Simulation summary

1. Mo(CO) adsorbed on tetragonal MoSi₂(110) with mixed Mo/Si termination: rev-vdW-DF2 (remark: some starts fell apart, so it may be short-lived) shortest bond from adsorbate Mo to surface Si 2.31 Å, shortest bond from adsorbate Mo to surface Mo 2.45 Å, shortest bond from adsorbate C to surface Mo 1.99 Å, Mo-C bond length within the adsorbate 2.68 Å, Mo-O bond length within the adsorbate 2.31 Å, C-O bond length within the adsorbate 1.22 Å